At the r²SCAN level, InIrSe3 (C2/m) (300 K) shows a frequency at 50% cumulative lattice thermal conductivity of 33 cm-1 and a frequency at 90% cumulative lattice thermal conductivity of 81 cm-1.